First-principles data

Within DFT-PBEsol, Mo incorporated on the W sublattice (MoW) (site 1 of 2) in Sr3WO6 [R-3, no. 148] (sublattice concentration 1/4) is found to have a substitution energy E_sub of 1.01 eV. Hf incorporated on the Cr sublattice (HfCr) in MoSi2-type Cr2Al (sublattice concentration 1/18) was studied in DFT (r2SCAN), where its substitution energy E_sub equals 1.12 eV. Se incorporated on the N sublattice (SeN) (next to 1 Al, 3 Sc and 2 Y) in YSc4AlN6 [Cm, no. 8] (sublattice concentration 1/12) was studied in hybrid DFT (HSE06), where its substitution energy E_sub equals 3.21 eV. Within PET-MAD-S 1.6+D3(BJ) (machine-learned potential), Nb incorporated on the Se sublattice (NbSe) (site 1 of 3) in HfSe3 [P21/m, no. 11] (sublattice concentration 1/24) is found to have a substitution energy E_sub of -0.30 eV.